When Y₃Ag₄Zn₂ (#38) is calculated with r2SCAN, the hyperbolic window width is 0.00 eV and the mean imaginary part of the interband dielectric function from 800 to 2500 nm is 36.
We ran r2SCAN on Ti4Ru3Ga (P4/mmm) and found that its interband ε2 at 0.5 eV is 41, its interband ε2 at 0.75 eV is 35, its interband ε2 at 1 eV is 33, its interband ε2 at 1.25 eV is 28, its interband ε2 at 1.5 eV is 28 and its interband ε2 at 2 eV is 31.
We ran r2SCAN + spin-orbit coupling on Cs₂LiAuCl₆ (#139) and found that its spin splitting ΔEVB is 0.00 meV, its valence-band spin-splitting coefficient α is 0.00 eV Å, its spin splitting ΔCB is 0.00 meV and its spin-splitting coefficient αCB is 0.00 eV Å.
When LaMg₅Rh₆ (#65) is calculated with r2SCAN, the La 5d orbital occupancy per atom is 2.7, the centre of gravity of the occupied La 5d states with respect to the Fermi energy is -2.79 eV, the La 4f orbital occupancy per atom is 0.4, the centre of gravity of the occupied La 4f states with respect to the Fermi energy is -1.72 eV, the Rh 4d orbital occupancy per atom is 8.7 and the centre of gravity of the occupied Rh 4d states with respect to the Fermi energy is -1.94 eV.
When Cs₂HgSiF₆ (#225) is calculated with r2SCAN shifted to the HSE06 gap, the static refractive index n(0) is 1.60, the ε_inf is 2.56, the n(589 nm) is 1.63, the Abbe's number is 34, the lowest photon energy with direct absorption coefficient α_dir ≥ 1 μm⁻¹ is 5.70 eV and the theoretical onset–gap separation (E_onset − E_gap) is 0.09 eV.
We ran r2SCAN+rVV10 on C₈H₁₈N₃S₃V (#4) and found that its principal EFG component Vzz at the V site is -10.6 ×10²¹ V/m², its V-site field-gradient asymmetry parameter is 0.69, its size of the V NMR quadrupolar coupling CQ is 13.3 MHz and its maximum vanadium nuclear quadrupole resonance (NQR) frequency is 2.71 MHz.
When MgInGaF6 (P312) is calculated with HSE06, the theoretical Eg is 4.84 eV.
When La₈CuAg₂ (#12) is calculated with r2SCAN, the Ag 4d orbital occupancy per atom is 9.7 and the centre of gravity of the occupied Ag 4d states with respect to the Fermi energy is -5.16 eV.
When Ta2NbMo3 (P4/mmm) is calculated with r2SCAN, the nearest-neighbour bond length d(Nb–Mo) is 2.78 Å and the nearest-neighbour bond length d(Ta–Mo) is 2.78 Å.
When InRuSbO₆ (#102) is calculated with r2SCAN, the formation energy per atom is -1.50 eV/atom.
We ran r2SCAN on AgScTiS₄ (#74) and found that its band gap pressure coefficient is -27.8 meV/GPa, its theoretical change in band gap per unit volumetric strain is 2.20 eV, its theoretical derivative of the smallest direct gap with respect to ln V is 2.20 eV and its B is 79.0 GPa.
We ran r2SCAN on Ti₂V₂Zn (#139) (remark: With all its spins parallel, the crystal lies 18 meV per spin above this order in r2SCAN, which is far less than in the model. So its spins don't follow the model, and none of these values can be relied on) and found that its site-averaged V spin moment (incl. induced contributions) is 1.26 μB.